formula, space group, system, theory, remark, result
GaAl2As3, I-4m2, "(100) surface, 10.1 Å film", DFT (PBE), doubtful: it includes the strain energy of another functional's geometry, surface energy 0.7 J/m2
NbAs2, C2/m, "(100) surface, 8.1 Å film", DFT (PBEsol), -, surface energy 1.6 J/m2
ZrS, -, "(110) film, about 8 Å thick", PW91, -, work function 3.0 eV
AlGaP2, P4/mmm, -, DFT (PBEsol), -, density of states within about 0.4 eV of the Fermi level 0.412 states/eV per atom
TaNbN, P3m1, "(11-20) surface, 4.6 Å film", DFT (PBEsol), -, work function 3.6 eV
lacunar spinel GaMo4S8(001) slab, F-43m, film 4.8 angstroms in thickness, DFT-LDA, -, density of states within about 0.2 eV of the Fermi level 0.391 states/eV per atom; largest spin moment on one atom 0.000 μB
sodium bismuth sulfide (NaBiS2), R-3m, "(11-20)-oriented surface, film 6.1 angstroms in thickness", r2SCAN meta-GGA, -, surface energy 0.7 J/m2
ordered SnSe0.5Te0.5(11-20) slab, R-3m, film 8.7 angstroms in thickness, revPBE, -, electron affinity 3.8 eV
ordered Sn0.5Ge0.25Si0.25, R3m, -, DFT (PBEsol), -, energy of formation 0.1 eV/atom
Cu2GeTe3, Imm2, "(100) surface, 4.3 Å film", DFT (PBEsol), -, electron affinity 4.1 eV
AuCuSn2, Imm2, -, DFT (PBE), -, density of states within about 0.2 eV of the Fermi level 0.306 states/eV per atom
α-quartz germanium dioxide(0001) slab, P3221, film 7.6 angstroms in thickness, DFT (PBEsol), -, surface energy 0.9 J/m2